Computed values

We ran GGA-PBE on CGePb2 (P3m1) (remark: doubtful) and found that its mean Fermi velocity is 3.940 10⁵ m/s.
When awaruite (FeNi3) (+1% uniaxial strain parallel to [001]) is calculated with r²SCAN (remark: doubtful), the mean Fermi velocity is 3.858 10⁵ m/s.
When ordered Al0.5Ga0.5As (P-3m1) is calculated with r²SCAN, the density of states within about 0.2 eV of the Fermi level is 0.410 states/eV per atom.
We ran r²SCAN on InLi2O4Y (I-4m2) (remark: without LO-TO splitting) and found that its highest zone-center phonon is 533 cm-1.
When cubic perovskite CaNbO3 (Pm-3m) is calculated with MACE-MPA-0 (machine-learned potential), the volume is 13.2 Å³/atom.
When Mg2AuCu3 (R-3m) (-0.75% biaxial strain in the (0001) plane) is calculated with GGA-PBE, the lattice constant a is 4.961 Å, the lattice constant c is 13.14 Å, the density is 7.757 g/cm³, the mean distance to the nearest neighbour is 2.652 Å, the shortest distance from Au to its first shell of neighbours is 2.617 Å and the longest distance from Au to its first shell of neighbours is 2.926 Å.
When CNi3 (Pnma) (uniaxial strain ∥ [001]: +3.6%, transverse dimensions constant) is calculated with GGA-PBEsol, the density of states within about 0.4 eV of the Fermi level is 0.729 states/eV per atom, the energy relative to the unstrained cell is 12.36 meV/atom and the uniaxial stress, positive in tension is 11.82 GPa.
We ran GGA-PBEsol on mcconnellite (CrCuO2) (remark: not the ground state) and found that its lowest optical phonon at the zone centre (negative if imaginary) is 140.3 cm⁻¹.
When ordered Cd0.5Zn0.5S0.5Se0.5 (P3m1) (at the lattice parameters of HgZnSSe) is calculated with GGA-PBE, the hole mass (harmonic mean over directions) is 0.287 m_e.
When Ru5Pt3 (P-6m2) (+2% biaxial strain in the (0001) plane, other dimensions held) is calculated with r²SCAN, the theoretical band gap is 0.00 eV.
We ran GGA-PBE on CWZr (P3m1) ((11-20) in-plane biaxial strain of -2.25%) and found that its volume is 14.0 Å³/atom.
When ceria (CeO2) (Fm-3m) ((111) in-plane biaxial strain of -2%) is calculated with GGA-PBEsol, the energy relative to the unstrained cell is 9.419 meV/atom and the mean in-plane stress, positive in tension is -5.694 GPa.